Calculated properties

Ba₂BiHg₂K₂Sb in P4̄m2
functional: DFT-LDA
remark: doubtful: it includes the strain energy of another functional's geometry
mixing energy relative to KBaHgBi and KBaHgSb in the F4̄3m structure: 0.081 meV per atom